{"compound": "TlNpSnCl6", "space_group": "P-31c, trigonal", "system": "Sn-119 Moessbauer spectrometry", "method": "r²SCAN", "Sn isomer shift relative to CaSnO3 or SnO2 [mm/s]": 4.38, "Sn quadrupole splitting [mm/s]": -0.18, "V_zz(Sn) [×10²¹ V/m²]": 2.11, "EFG asymmetry parameter η at the Sn site": 0.00}
{"compound": "Na2Pb2O3", "space_group": "C2/m, monoclinic", "method": "r2SCAN+rVV10", "m_dh* [m0]": 4.4, "effective density of states in the valence band at room temperature [cm⁻³]": 2.3e+20, "energy separation ΔE to the next valence band [eV]": 1.14}